According to PBE, the (001) facet of AlCu (space group C2/m, monoclinic) (film thickness 4.3 Å) has an average distance from each atom to its closest neighbor of 2.440 Å, a film thickness (nucleus to nucleus) of 2.522 Å and a minimum atomic pair distance r$_{min}$ of 2.440 Å.
According to PBEsol, an ultrathin sheet of B$_{3}$P$_{2}$N has an average distance from each atom to its closest neighbor of 1.592 Å, an out-of-plane distance between the outermost atoms of 0.000 Å, a lattice constant a of 5.154 Å, an average nearest-neighbor distance around N (CN = 3) of 1.456 Å and an average nearest-neighbor distance around P (CN = 3) of 1.863 Å.
At the PBEsol level, the (111) surface of LuIn3 (space group Pm-3m) (5.2 Å film) shows an average distance from each atom to its closest neighbor of 3.012 Å, a film thickness (nucleus to nucleus) of 2.871 Å and a minimum atomic pair distance r$_{min}$ of 2.996 Å.
According to PBEsol, the (100) facet of Pd$_{3}$Cu (space group I4/mmm, tetragonal) (film thickness 7.6 Å) has an average distance from each atom to its closest neighbor of 2.641 Å, a film thickness (nucleus to nucleus) of 5.674 Å and a minimum atomic pair distance r$_{min}$ of 2.601 Å.
According to PBE, the (010) facet of InGaS$_{3}$ (space group Cm, monoclinic) (film thickness 3.8 Å) has an average distance from each atom to its closest neighbor of 2.298 Å, a film thickness (nucleus to nucleus) of 3.635 Å and a minimum atomic pair distance r$_{min}$ of 2.219 Å.
At the PBEsol level, the (010) facet of ordered TaW$_{1.5}$Mo$_{0.5}$ (space group Cmm2, orthorhombic) (film thickness 9.1 Å) shows an average distance from each atom to its closest neighbor of 2.705 Å, a film thickness (nucleus to nucleus) of 6.918 Å and a minimum atomic pair distance r$_{min}$ of 2.672 Å.
At the PBEsol level, the (010) surface of RbAgHfTe3 (space group P21/m) (6.3 Å film) shows an average distance from each atom to its closest neighbor of 2.870 Å, a film thickness (nucleus to nucleus) of 5.659 Å and a minimum atomic pair distance r$_{min}$ of 2.666 Å.
According to PBEsol, a (100) slab of W$_{2}$MoSi$_{6}$ (film thickness ca. 12 Å, Miller indices {112} in the underlying tetragonal lattice, Al substitution at the outermost Si positions) has an average distance from each atom to its closest neighbor of 2.544 Å, an out-of-plane distance between the outermost atoms of 11.29 Å and a substituent–host nearest-neighbor distance in the film of 2.641 Å.